Computed values

formula & symmetry & theory & mean nearest-neighbour (NN) separation for bismuth [Å] & mean nearest-neighbour (NN) separation for antimony [Å] \\
\hline
Ba2BiSbO2Te3 & Cm & r²SCAN & 2.114 & 1.965 \\